Q: What does r2SCAN+rVV10 give for the reaction Ge-Se + H2O → Ge-OH + H-Se of one molecule with one Ge-Se bond in a-GeSe2 (at one 2.4 Å bond picked for a low product, with the attacked Ge bonded to 4 Se, and the leaving Se to 1 Se and 1 Ge at an angle of 108° to the bond, before the molecule comes) (remark: a learned potential made the glass)?
A: The Bader charge of the attacked Ge is 0.94 e and the Bader charge of the leaving Se is -0.17 e.